{"compound": "hexagonal Pd₅Zn", "space_group": "P6̄2m, no. 189", "method": "MS-B86bl", "DOS near EF (about ±0.2 eV) [states/eV per atom]": 1.438}